Ir$_3$Co(11$\bar{2}$0) slab in #187, film 4.0 angstroms in thickness by DFT (PBEsol) → surface energy 3.24 J/m2
Rb$_2$PdO$_2$ in #36 by DFT (r2SCAN) → electron effective mass 2.38 m_e
NiSn$_2$ in #62 by PET-OMat-S (machine-learned potential) → bulk modulus 64 GPa
Ca3Pd2In3Ge in P-62m by SevenNet-0 (machine-learned potential) → formation energy -0.60 eV/atom
BaMgGa in #129, In-on-Mg substitution, 1 out of 8 by GAM → substitution energy -0.44 eV
Hf$_2$GaBi$_3$ in #115, neutral interstitial O, 24-atom simulation cell, with respect to the elemental phases by DFT (PBEsol) → formation energy -3.03 eV
WOBr2I2 in C2/m by DFT (r2SCAN) → density of states within about 0.4 eV of the Fermi level 0.215 states/eV per atom
Zr$_3$Au$_2$Zn$_4$(001) slab in #12, film 14.0 angstroms in thickness by optB88-vdW → density of states within about 0.2 eV of the Fermi level 0.713 states/eV per atom